Within PBE, WCrAlC [No. 186] (remark: doubtful: it includes the strain energy of another functional's geometry) is found to have an E$_{f}$ of -0.11 eV per atom.
Within SevenNet-0 (machine-learned potential), CdZnNI [No. 160] is found to have an E$_{f}$ of 0.15 eV per atom.
Within PBE, CuPdNiSn [No. 216] is found to have an E$_{f}$ of -0.23 eV per atom.
YScAl$_{2}$N$_{4}$ [No. 47] was studied in AM05 (remark: doubtful: it includes the strain energy of another functional's geometry), where its E$_{f}$ equals -1.42 eV per atom.
Within r²SCAN, InBAsSb [No. 25] is found to have an E$_{f}$ of 0.24 eV per atom.
NaAgI$_{2}$O$_{6}$ [No. 7] was studied in PBEsol, where its E$_{f}$ equals -0.66 eV per atom.
Within r²SCAN, TaMoCN [No. 8] (remark: doubtful: it includes the strain energy of another functional's geometry) is found to have an E$_{f}$ of -0.73 eV per atom.
Within PBEsol, InGaAlSb$_{3}$ [No. 8] is found to have an E$_{f}$ of -0.10 eV per atom.
Within PBE, ordered Hf$_{0.75}$Zr$_{0.25}$N [No. 12] is found to have an E$_{f}$ of -1.76 eV per atom.
Within r2SCAN+rVV10, InGaSe2 [P4/ncc] (remark: doubtful: it includes the strain energy of another functional's geometry) is found to have an E$_{f}$ of -0.62 eV per atom.
Within PBEsol, HfZrGe$_{2}$O$_{8}$ [No. 82] is found to have an E$_{f}$ of -2.70 eV per atom.
Within MACE-MPA-0 (machine-learned potential), KSrNbTaO$_{6}$ [No. 216] is found to have an E$_{f}$ of -2.88 eV per atom.